{"compound": "an O vacancy with added F near the interface of amorphous Al2O3 on amorphous InGaZnO4", "system": "6.6 Å into the amorphous InGaZnO4 from interface 2", "method": "r2SCAN", "remark": "one site in one model; a lower structure may be missing; not checked against measurements", "reaction energy of passivation with F₂ as the atomic reservoir, EF at midgap of amorphous InGaZnO₄ (negative if exothermic) [eV]": -3.41, "energy change on passivation from HF, evolving 1/2 H₂, with the Fermi level at midgap of amorphous InGaZnO₄ (exothermic < 0) [eV]": -0.59}